Calculated properties

Calculations on MgZnO$_2$ (Pmc21) with 6.25% of the Mg sites occupied by Mo (1.3×10²¹ cm⁻³) (ordered alloy, periodic array of neutral dopants, at the undoped r2SCAN lattice, site symmetry 1, no spin-orbit coupling) with DFT-r2SCAN (remark: not checked against measurements; another form is close in energy, and other methods may prefer it) yield a mean energy of the second-lowest majority-spin Mo d level in the conduction band (above the valence band edge) of 4.36 eV, a bottom of the second-lowest majority-spin Mo d level in the conduction band (above the valence band edge) of 4.02 eV, a top of the second-lowest majority-spin Mo d level in the conduction band (above the valence band edge) of 4.97 eV, a filling of the second-lowest majority-spin Mo d level in the conduction band of 0.0 % and a share on Mo of the second-lowest majority-spin Mo d level in the conduction band of 58 %. With PBE0-D3(BJ)//ωB97X-D3(BJ), we obtain for the gas-phase ligand exchange Sc(Me-amd)Cp2 + Si2H6 → ScHCp2 + CH3NC(CH3)N(CH3)SiH2SiH3 (Me-amd: N,N'-dimethylacetamidinate) (remark: not checked against measurements) a transition-state enthalpy at 298 K (relative to the separated reactants, singlet path, step 1 of 2) of 43.7 kJ/mol. With r2SCAN molecular dynamics, we obtain for the recoil ejection of Al from the surface of clean Al(111) + 7.3 O/nm² (Al launched straight out along the surface normal, E$_{recoil}$ = 7.078 eV, 8×Al-Al + 2×Al-O bonds, 0.70 Å under the highest atom, A = 0.83 nm², T = 0 K, one run) a magnetic moment within the Al's atomic spheres (at 64.46 fs) of 0.00 μB, a magnetic moment within the Al's atomic spheres (at 81.3 fs) of 0.00 μB, a magnetic moment within the Al's atomic spheres (at 102.3 fs) of 0.09 μB and a magnetic moment within the Al's atomic spheres (at 126.3 fs) of 0.10 μB. With HSE06 on r2SCAN geometries, we obtain for an O atom (bonded to 2 In, 1 Ga and 1 Zn; 3.24 Å from the defect) at an O vacancy holding two H (charge +2; as one H on metal and a hydroxyl; the missing O was bonded to 4 In; nearest metals In at 2.1 Å, In at 2.3 Å, In at 2.3 Å, In at 2.6 Å and Ga at 3.5 Å) in amorphous oxide with a metal composition of In:Ga:Zn = 3:1:2 (remark: such values missed their lab check; a learned potential made the glass) a quadrupole coupling C_Q of ¹⁷O of 3.90 MHz. Calculations on an In atom (bonded to 5 O; to 4 O without the defect; 3.88 Å from the defect) at an O vacancy holding two H (charge 0; as two H on metals; the missing O was bonded to 2 In and 2 Ga; nearest metals Ga at 1.8 Å, In at 2.3 Å, Ga at 2.5 Å, In at 2.6 Å and Ga at 3.5 Å) in amorphous In-Ga oxide (In:Ga = 3:1) with LAK on r2SCAN geometries (remark: such values missed their lab check, which had only other elements; a learned potential made the glass) yield a quadrupole coupling C_Q of ¹¹⁵In of -300 MHz. Calculations on interstitial F (F$_{i}$) diffusion in TaB$_2$ (tantalum diboride) (No. 191) (in the (001) plane, along the fastest direction, HF and H$_2$ at 1 bar each, hypothetical dilute solid solution with no compound phases) with PBEsol + harmonic transition-state theory on rescaled r2SCAN geometries and vibrations (remark: not checked against measurements; the real crystal is probably full of vacancies, unlike this ideal one) yield a log10 of the permeability in atoms/(m s) (100 °C) of -73.1, a log10 of the permeability in atoms/(m s) (400 °C) of -32.8 and a log10 of the permeability in atoms/(m s) (800 °C) of -14.1. With DFT-r2SCAN, we obtain for an H atom (neighbours Ga at 1.58 Å (which has 3 O); nearest O at 2.70 and 2.71 Å) at an O vacancy holding one H (charge 0; as H on metal; the missing O was bonded to 2 Ga and 1 Zn; nearest metals Ga at 1.7 Å, Ga at 2.0 Å, Zn at 2.1 Å, Zn at 2.5 Å and Zn at 3.4 Å) in amorphous Ga-Zn oxide (Ga:Zn = 1:2) (remark: not checked against measurements; a learned potential made the glass; this form is never the stable one in HSE06) an isotropic ¹H hyperfine coupling of 81.5 MHz, a principal ¹H hyperfine value (smallest in size) of 74.5 MHz, a principal ¹H hyperfine value (middle in size) of 75.8 MHz and a principal ¹H hyperfine value (largest in size) of 94.1 MHz. Calculations on a Zn atom (neighbours O at 1.92, 1.98, 1.99 and 1.99 Å; nearest metal Zn at 2.97 Å; 4.12 Å from the defect) at an O vacancy holding one H (charge 0; as H on metal; the missing O was bonded to 2 Ga and 1 Zn; nearest metals Ga at 1.9 Å, Ga at 2.0 Å, Zn at 3.4 Å, Ga at 3.7 Å and Ga at 3.7 Å) in amorphous ternary oxide containing gallium and zinc in a mole ratio of 1 to 1 with DFT-r2SCAN (remark: a learned potential made the glass; this form is never the stable one in HSE06) yield a net s spin on the atom (in its PAW sphere) of 0.002 electrons, a net p spin on the atom (in its PAW sphere) of 0.001 electrons and a net d spin on the atom (in its PAW sphere) of 0.000 electrons. Calculations on one adsorbed W atom on an Ir(110) substrate with DFT-PBEsol (remark: the same calculation in r2SCAN+rVV10 missed its lab check on barriers) yield a hopping diffusion barrier in the second easiest direction of 2.197 eV and a barrier for exchange with a surface atom of 0.894 eV. Calculations on the Nb$_{B}$ defect in cubic boron arsenide with DFT-HSE06 yield a distance from the Nb atom to its nearest neighbour, As (charge +2) of 2.35 Å, a displacement of the Nb atom from the lattice site (charge +2) of 0.97 Å, a distance from the Nb atom to its nearest neighbour, As (charge +1) of 2.37 Å, a displacement of the Nb atom from the lattice site (charge +1) of 1.12 Å, a distance from the Nb atom to its nearest neighbour, B (charge 0) of 2.12 Å and a displacement of the Nb atom from the lattice site (charge 0) of 2.04 Å. Calculations on Ag at the Σ9 (221)[1-10] symmetric tilt grain boundary in fcc Rh (substituting on the most open Rh site, one solute atom per 0.87 nm²) with DFT-r2SCAN (remark: this method missed its lab check) yield a segregation energy from a substitutional site in bulk Rh (negative if bound) of -0.26 eV. Calculations on an In atom (with a share of the trapped electrons; neighbours O at 2.14, 2.21 and 2.25 Å; nearest metal Zn at 2.72 Å; 1.44 Å from the defect) at an O vacancy with one H 2.1 Å away (charge -1; as H on metal; the missing O was bonded to 2 In and 2 Zn; the metals nearest to the vacant site are In at 1.4 Å, Zn at 2.2 Å, Zn at 2.6 Å, Zn at 2.7 Å and In at 2.7 Å) in amorphous oxide with a metal composition of In:Ga:Zn = 5:1:6 with LAK ΔSCF on r2SCAN geometries (remark: not checked against measurements; a learned potential made the glass; the structure isn't a minimum in HSE06; it may ionize in a larger cell; metals trap two of the electrons, and in HSE06 such forms are almost never as stable as charge +1; without the cell's charged background, about 0.2 eV higher per unit of positive charge) yield a core-level In 3d binding-energy shift (relative to its element's mean in the defect-free film) of -0.47 eV.